Simulation summary

compound  system  method  remark  s-projected atomic spin population (PAW sphere) [electrons]  p component of the local spin magnetization in the PAW sphere [electrons]  d-orbital spin population in the atom's PAW sphere [electrons]
amorphous InGaZnO<sub>4</sub> generated with a cooling rate of 3 K/ps  Ga atom (neighbours O at 1.83, 1.86 and 1.86 Å; nearest metal Zn at 2.88 Å; 1.87 Å from the defect) with the most spin in its sphere at an O vacancy (charge +1; the missing O was bonded to 1 In, 1 Ga and 2 Zn; nearest metals Ga at 1.9 Å, Zn at 2.0 Å, Zn at 2.3 Å, In at 2.5 Å and Zn at 3.0 Å)  HSE06 on r2SCAN geometries  a learned potential made the glass; this form is never the stable one in HSE06  0.073  0.086  0.015